Calculated properties

Compound, System, Functional, Remark, ΔE_ads (negative means binding) [eV]
"ClF3 adsorbed on bare α-quartz SiO2(0001), closed by siloxane bridges", "coverage 0.70 per nm², intact", HSE06-D3//r2SCAN+rVV10, not checked against measurements, -0.29